crystal & space group & case & functional & remark & E − E(P63/mmc ordering) [meV per atom] \\
\hline
TaLiO2 & P3m1, trigonal & ordering with P3m1 symmetry, 25% of pairs unlike & AM05 & doubtful: it includes the strain energy of another functional's geometry & 588.2 \\
Y2AsSb & P-3m1, trigonal & - & HSE06 hybrid DFT & doubtful: it includes the strain energy of another functional's geometry & 36.54 \\
VLiTe2 & P-6m2, hexagonal & - & DFT-LDA & doubtful: it includes the strain energy of another functional's geometry & 118.2 \\
Sc2GeTe & P3m1, trigonal & ordering with P3m1 symmetry, 38% of pairs unlike & HSE06 hybrid DFT & doubtful: it includes the strain energy of another functional's geometry & 142.0 \\
WFeP2 & P-6m2, hexagonal & - & DFT-LDA & doubtful: it includes the strain energy of another functional's geometry & 54.12 \\
Lu2AsTe & P-3m1 & - & HSE06 hybrid DFT & doubtful: it includes the strain energy of another functional's geometry & 104.3 \\
NbScN2 & P3m1, trigonal & - & DFT-LDA & doubtful: it includes the strain energy of another functional's geometry & 236.9 \\